First-principles data

| Crystal | Symmetry | System | Functional | Remark | Result |
|---|---|---|---|---|---|
| ordered RbMg0.5Cd0.5F3 | Fm-3m | V(Rb)^{0}, supercell size: 30 atoms | r2SCAN+D4 | - | total magnetization of the cell 1 μB; largest on-site spin moment 0.077 μB |
| zinc metagermanate ilmenite | - | Au(Ge), site fraction 1/8 | DFT (PBEsol) | - | total magnetization of the cell 1 μB; largest on-site spin moment 0.345 μB |
| Hf2ZrTi2S10 | P3m1 | Fe substituting for Ti (site 1 of 2), 1 in 6 | r2SCAN+rVV10 | doubtful: the moment doesn't fit the electron count, so bands are partly filled on this k-mesh | total magnetization of the cell 4.875 μB; largest on-site spin moment 3.642 μB |
| iron(III) vanadate (FeVO4) | Imma | Vac(Fe)^{0}, supercell size: 24 atoms | DFT-LDA | doubtful: the moment doesn't fit the electron count, so bands are partly filled on this k-mesh | total magnetization of the cell 4.285 μB; largest on-site spin moment 2.396 μB |
| HgCd5Te6 | P1 | Mn(Cd) (site 4 of 5), site fraction 1/10 | DFT-LDA | - | total magnetization of the cell 5 μB; largest on-site spin moment 4.668 μB |
| iron trichloride (FeCl3) | P1 | Se(Cl) (site 3 of 6), site fraction 1/24 | r2SCAN+D3(BJ) | - | total magnetization of the cell 1 μB; largest on-site spin moment 3.794 μB |
| c-trizirconium tetranitride | - | Re(Zr), site fraction 1/12 | BEEF-vdW | - | total magnetization of the cell 0.925 μB; largest on-site spin moment 0.500 μB |
| PtFe3N | Pm-3m | C(N), doped with 25% carbon | hybrid DFT (HSE06) | - | total magnetization of the cell 37.22 μB; largest on-site spin moment 3.028 μB |
| δ-gallium monoselenide | P6_3mc | Pb(Ga) (site 2 of 4), site fraction 1/24 | DFT-LDA | doubtful | total magnetization of the cell 0.000 μB; largest on-site spin moment 0.000 μB |
| cubic barium zirconium oxide | Pm-3m | Nb(Zr), site fraction 1/8 | optB88-vdW | doubtful | total magnetization of the cell 0.332 μB; largest on-site spin moment 0.170 μB |
| wolframite-type nickel(II) molybdate | P2/c | Ca(Mo), doped with 25% calcium | DFT (PBEsol) | not the ground state | total magnetization of the cell 4.002 μB; largest on-site spin moment 0.794 μB |
| stannite CZGeS | I-42m | Co(Ge), site fraction 1/4 | DFT (PBEsol) | doubtful: the moment doesn't fit the electron count, so bands are partly filled on this k-mesh | total magnetization of the cell 2.111 μB; largest on-site spin moment 1.483 μB |
| PdPt2Cr | P4/mmm | Mn(Cr), site fraction 1/8 | DFT (r2SCAN) | doubtful | total magnetization of the cell 25.65 μB |
| NaMgSb | P4/nmm | Sc substituting for Mg, 1 in 8 | DFT (r2SCAN) | doubtful: the moment doesn't fit the electron count, so bands are partly filled on this k-mesh | total magnetization of the cell 0.859 μB; largest on-site spin moment 0.314 μB |
| CuKTe | P6_3/mmc | Zn(Cu), site fraction 1/8 | DFT (PBEsol) | doubtful | total magnetization of the cell 0.334 μB; largest on-site spin moment 0.048 μB |
| CsRbTe | F-43m | neutral Cs vacancy, 24-atom cell | optB88-vdW | - | total magnetization of the cell 0.912 μB; largest on-site spin moment 0.125 μB |